Calculated properties

Q: What does r²SCAN give for the silicon-fluorine pair (Si_Ga–Fᵢ) in wurtzite GaN (space group P6₃mc, no. 186) (charge 0, Cs symmetry, local vibrational mode: the 9th highest of 10 found about its light atoms, in a phonon gap) (remark: further local modes may be missing)?
A: The share of the mode's kinetic energy (on a Ga 2.02 Å from the defect's F) is 0.05, the share of the mode's kinetic energy (on an N 1.83 Å from the defect's Si, the lower in share of 2 such) is 0.04, the share of the mode's kinetic energy (on an N 1.85 Å from the defect's Si) is 0.03 and the angle of the motion from the c axis (for the defect's F) is 66 degrees.

Q: What does r²SCAN give for the nitrogen-scandium pair (N_O–Sc_Hf) in ZrHfO₄ (space group Pc, no. 7) (polar orthorhombic phase, Hf and Zr in alternate (001) planes, charge 0, at a 3-fold site of O, C1 symmetry, local vibrational mode: the only one, mainly a stretch of O-N) (remark: may lie within the host's longitudinal optical band)?
A: The share of the mode's kinetic energy (on the defect's N) is 0.51 and the share of the mode's kinetic energy (on an O 1.52 Å from the defect's N) is 0.33.

Task: estimate the r²SCAN result for the boron-nitrogen pair (B_Ge–N_Ge) in Ge-I (at the measured lattice, charge 0, C3v symmetry, local vibrational mode: the 2nd highest of 3, 2-fold degenerate).
Answer: share of the mode's kinetic energy (on the defect's N) 0.92, share of the mode's kinetic energy (on a Ge 1.96 Å from the defect's N, the highest in share of 3 such) 0.03, share of the mode's kinetic energy (on a Ge 1.96 Å from the defect's N, the 2nd highest in share of 3 such) 0.02 and share of the mode's kinetic energy (on a Ge 1.96 Å from the defect's N, the 3rd highest in share of 3 such) 0.02

Task: estimate the r²SCAN result for the chlorine-oxygen pair (Cl_S–O_S) in 2H-MoS₂ (2H polytype, at the measured lattice, charge +1, C3v symmetry, local vibrational mode: the 3rd highest of 3, mostly of atoms other than the defect's O, in a phonon gap).
Answer: share of the mode's kinetic energy (on a Mo 2.05 Å from the defect's O, the highest in share of 3 such) 0.17, share of the mode's kinetic energy (on a Mo 2.05 Å from the defect's O, the 2nd highest in share of 3 such) 0.17, share of the mode's kinetic energy (on a Mo 2.05 Å from the defect's O, the 3rd highest in share of 3 such) 0.15 and share of the mode's kinetic energy (on a nearby Cl) 0.05

Q: What does r²SCAN give for the silicon-titanium pair (Si_C–Ti_Si) in 4H-SiC (space group P6₃mc, no. 186) (4H polytype, charge +3, Cs symmetry, local vibrational mode: the 4th highest of 6, mostly of atoms other than the defect's Si, in a phonon gap) (remark: the ground state's spin is unsure)?
A: The share of the mode's kinetic energy (on a C 1.93 Å from the defect's Si) is 0.26, the share of the mode's kinetic energy (on a C 1.87 Å from the defect's Si) is 0.23, the share of the mode's kinetic energy (on a Si 2.45 Å from the defect's Si) is 0.09, the share of the mode's kinetic energy (on a C 1.88 Å from the defect's Si) is 0.06 and the share of the mode's kinetic energy (on a Si 2.44 Å from the defect's Si) is 0.04.

Task: estimate the r²SCAN result for the magnesium-oxygen pair (Mg_In–O_P) in zincblende InP (charge 0, C3v symmetry, local vibrational mode: the highest of 4, shared by the defect's Mg and O) (remark: may lie within the host's longitudinal optical band).
Answer: share of the mode's kinetic energy (on the defect's O) 0.62, share of the mode's kinetic energy (on the defect's Mg) 0.19 and angle of the motion from a ⟨111⟩ direction (for the defect's O) 2 degrees

Q: What does r²SCAN give for N on O's site next to Zn on In's site in bixbyite In2O3 (space group Ia-3) (charge +4, C1 symmetry, local vibrational mode: the 3rd highest of 4 found about its light atoms) (remark: the defect has a further local mode, which wasn't calculated)?
A: The share of the mode's kinetic energy (on an O 1.25 Å from the defect's N, the higher in share of 2 such) is 0.39, the share of the mode's kinetic energy (on an O 1.25 Å from the defect's N, the lower in share of 2 such) is 0.38, the share of the mode's kinetic energy (on the defect's N) is 0.22 and the angle of the motion from a ⟨100⟩ direction (for the defect's N) is 10 degrees.

Q: What does r²SCAN give for the silicon-titanium pair (Si_Ga–Ti_Ga) in β-Ga₂O₃ (space group C2/m, no. 12) (charge +1, at a 4-fold site of Ga and a 6-fold site of Ga, Cs symmetry, local vibrational mode: the 4th highest of 4, mostly of atoms other than the defect's Si) (remark: may lie within the host's longitudinal optical band)?
A: The share of the mode's kinetic energy (on an O 1.66 Å from the defect's Si) is 0.41, the share of the mode's kinetic energy (on an O 1.65 Å from the defect's Si, the highest in share of 3 such) is 0.19, the share of the mode's kinetic energy (on an O 1.65 Å from the defect's Si, the 2nd highest in share of 3 such) is 0.16, the share of the mode's kinetic energy (on an O 1.65 Å from the defect's Si, the 3rd highest in share of 3 such) is 0.15 and the share of the mode's kinetic energy (on the defect's Si) is 0.03.